## Ga2Te2S (Imm2)
r2SCAN+rVV10 results
Vzz at the Ga nucleus: -5.76 ×10²¹ V/m²
asymmetry parameter η of the Ga EFG tensor: 0.01
magnitude of the Ga quadrupole coupling constant: 23.8 MHz
frequency of the uppermost Ga NQR line: 11.9 MHz
Vzz at the Te nucleus: -26.9 ×10²¹ V/m²
asymmetry parameter η of the Te EFG tensor: 0.21

## CrNbMoO6 (C2/c, no. 15)
r2SCAN+U results
bulk-to-shear modulus ratio: 2.43
longitudinal wave speed cL: 7.82 km s⁻¹
sound velocity vT (shear mode): 4.03 km s⁻¹
mean sound velocity vm: 4.51 km s⁻¹
Debye temperature: 605 K
κph,min: 1.8 W m-1 K-1

## Rb2CuBr2Cl2 (Cmce, no. 64)
r2SCAN+U+rVV10 results
Rb 4p electron count per atom (filled states): 6.0
normalized first moment of the occupied Rb 4p projected density of states about the VBM: -9.16 eV
Cu 3d electron count per atom (filled states): 9.4
normalized first moment of the occupied Cu 3d projected density of states about the VBM: -3.35 eV
Br 4p electron count per atom (filled states): 5.6
normalized first moment of the occupied Br 4p projected density of states about the VBM: -1.19 eV

## Sc3CNS (P-3m1, no. 164)
r2SCAN results
S 3p electron count per atom (filled states): 4.8
occupied S 3p band centre relative to EF: -3.97 eV

## Ba2YPuO6 (C2/m)
r2SCAN shifted to the HSE06 gap results
index of refraction along b at a wavelength of 589 nm: 2.04
RI at 589 nm (almost normal to the bc plane): 2.05
RI at 589 nm (9° from the c axis): 2.06

## ScCu5Al2 (P4/mmm, no. 123)
r2SCAN results
ρλ product along the least favorable axis: 13.5 ×10⁻¹⁶ Ω m²

## Ba3RuO6 (P21/c, no. 14)
r2SCAN results
mean atomic volume: 16.7 Å^3/atom

## Ni4In3Ga2 (C2/m, no. 12)
r2SCAN results
volume-normalized absorption cross section of a small nanosphere in water (400–700 nm): 16 μm²/μm³
volume-normalized absorption cross section of a small nanosphere in water (700–1350 nm): 5.7 μm²/μm³

## CaLaAgGa (F-43m, no. 216)
r2SCAN results
real permittivity ε′ at 633 nm: -0.03
ε″(633 nm): 22

## Sc3PtSi3 (Pnma)
r2SCAN results
formation energy per atom: -1.06 eV atom⁻¹

## SrMg2MoN4 (Pmn21, no. 31)
r2SCAN shifted to the HSE06 gap results
refractive index extrapolated to infinite wavelength: 2.29
ε∞: 5.23
n(589 nm): 2.39
birefringence in the long-wavelength limit: 0.014
birefringence at 589 nm: 0.014
Abbe number Vd: 17

## Ca5Y7Al16Cr2Si2O48 (P1)
r2SCAN+U results
mean atomic volume: 10.8 Å^3/atom

## Li3Tl(NO3)4 (R32)
HSE06 results
theoretical lowest direct bandgap: 4.51 eV
theoretical fundamental gap including spin–orbit effects: 4.40 eV
theoretical lowest direct bandgap including spin-orbit interaction: 4.44 eV

## CeAgH2Br8 (P-1, no. 2)
r2SCAN+rVV10 results
hole effective mass at 2° from the b axis: 1.3 m_0
hole mass along an axis tilted 18° from [10−1]: 4.1 m_0
hole mass along an axis tilted 18° from [101]: 24 m_0

## Sr2YCoO6 (I4/mmm, no. 139)
r2SCAN+U results
calculated density: 5.38 g/cm³

## FeRh4Cu (P4/mmm, no. 123)
r2SCAN results
elastic stiffness C11: 383 GPa
elastic stiffness C12: 130 GPa
elastic stiffness C13: 190 GPa
elastic stiffness C33: 292 GPa
elastic stiffness C44: 141 GPa
elastic stiffness C66: 88.6 GPa